Within PBEsol against the same mixture relaxed again, Hf₅Si₃ (space group P6₃/mcm) (compare: mixture) is found to have a PBEsol decomposition energy ΔE_decomp (compound minus competing-phase mixture) of 34 meV per atom. Within PBEsol against the same mixture relaxed again, GeLaRu (space group P4/nmm) (compare: mixture) is found to have a PBEsol decomposition energy ΔE_decomp (compound minus competing-phase mixture) of -32 meV per atom. Ag₂SnSr₂ (space group C2/c) (compare: mixture) was studied in PBEsol against the same mixture relaxed again, where its PBEsol decomposition energy ΔE_decomp (compound minus competing-phase mixture) equals -4 meV per atom. Cd2Ge2SbP3 (space group C2) (compare: mixture) was studied in PBEsol against the same mixture relaxed again, where its PBEsol decomposition energy ΔE_decomp (compound minus competing-phase mixture) equals 44 meV per atom. AsRh₂Sn (space group P2₁/c) (compare: mixture) was studied in PBEsol against the same mixture relaxed again, where its PBEsol decomposition energy ΔE_decomp (compound minus competing-phase mixture) equals -82 meV per atom. C₃V₂Zr₂ (space group C2/m) (compare: mixture) was studied in PBEsol against the same mixture relaxed again, where its PBEsol decomposition energy ΔE_decomp (compound minus competing-phase mixture) equals -8 meV per atom.